Computed values

We ran r²SCAN + a Boltzmann size-effect model on Pd3Be [Cmcm] ((011) top surface, current along [100], single crystal with fully diffuse surfaces) (remark: not checked against measurements; its bulk resistivity comes from a calculation that missed its lab check) and found that its thin-film resistivity at 295 K and 5 nm thickness is 7.03 μΩ·cm, its thin-film resistivity at 295 K and 10 nm thickness is 5.58 μΩ·cm and its thin-film resistivity at 295 K and 20 nm thickness is 4.74 μΩ·cm.